Calculated properties

Formula & Symmetry & Theory & n-type PF_max at 600 K (AMSET, best axis) [μW/(cm K²)] & Electrical conductivity σ calculated with AMSET for 10¹⁹ cm⁻³ electron doping at 600 K [S/cm] & AMSET carrier mobility at an n-type doping level of 10¹⁹ cm⁻³ and T = 600 K [cm² V⁻¹ s⁻¹] \\
\hline
AgCdAlTe3 & Cm & AMSET without the carriers' screening of phonons (r2SCAN's bands fitted to HSE06's, with spin-orbit coupling) & 11.2 & 177 & 111 \\
Cu$_{2}$CdSiTe$_{2}$S$_{2}$ & C2, monoclinic & AMSET without the carriers' screening of phonons (r2SCAN's bands fitted to HSE06's, with spin-orbit coupling) & 9.0 & 193 & 120 \\